Formula & Symmetry & System & Functional & Result \\
\hline
K$_3$Cu$_2$F$_7$ (potassium copper fluoride) & I4/mmm, tetragonal & (101) slab, a half layer of K termination above F, K and F & r²SCAN & work function Φ 3.95 eV \\
Mg$_2$CdSe$_3$ (magnesium cadmium selenide) & Cc, monoclinic & neutral missing Se atom, site 4a at 0.37 0.09 0.12, Se-rich & r²SCAN+rVV10 & defect formation energy 3.44 eV \\
Be2 Ge1 P4 Sn1 & I-4, tetragonal & (001) slab, a half layer of P termination above BeGe, from the bulk band edges & r²SCAN & E$_{vac}$ − E$_{CBM}$ 4.49 eV \\
Gd3NbO7 & Cmcm & neutral O vacancy, site 16h at 0.2 0.38 0.53, O-rich & r²SCAN & defect formation energy (no ionic relaxation) 6.59 eV; total magnetic moment change ΔM 0.0 μB \\
Ba7 Se5 Te1 & Cmcm, orthorhombic & (001) slab, a half layer of BaTe termination above Ba & r²SCAN+rVV10 & work function Φ 2.37 eV \\
alpha-gallium mononitride & - & In-Mn pair (In$_\text{Ga}$–Mn$_\text{Ga}$) & HSE & total spin moment for q = +2 2 μB; total spin moment for q = +1 3 μB; total spin moment for q = 0 4 μB; total spin moment for q = -1 5 μB \\
Ag$_2$MgSnSe$_4$ (silver magnesium tin selenide) & I-42m, tetragonal & (001) slab, a half layer of Ag termination above 2 Se, from the bulk band edges & HSE & E$_{vac}$ − E$_{CBM}$ 4.55 eV \\
α-beryllium monoxide & - & H-H pair (H$_\text{i}$–H$_\text{i}$) & HSE & metastable (2+/+) CTL above the VBM 5.54 eV; metastable (2+/+) CTL below the CBM 4.04 eV; metastable (+/0) CTL above the VBM 2.43 eV; metastable (+/0) CTL below the CBM 7.14 eV; metastable (0/-) CTL above the VBM 8.56 eV; metastable (0/-) CTL below the CBM 1.02 eV \\